Task: estimate the r2SCAN meta-GGA result for the Zn5Dy (10-11) surface (P6/mmm, no. 191) (outermost layer a half-occupied layer of Zn, subsurface Zn and DyZn2).
Answer: mean of the two principal surface stresses (tension positive) 1.4 N/m

Task: estimate the r2SCAN meta-GGA result for the Hg2Pt (110) surface (P4/mmm, no. 123) (outermost layer a half-occupied layer of Hg, subsurface Pt).
Answer: mean of the two principal surface stresses (tension positive) -0.4 N/m